DFT results

Sc₃C₄ in Cmcm by r2SCAN -> calculated density 3.60 g/cm³, ΔE vs. competing phases -3 meV/atom, atomisation energy per atom 6.63 eV/atom, DOS(EF) 0.29 per eV per atom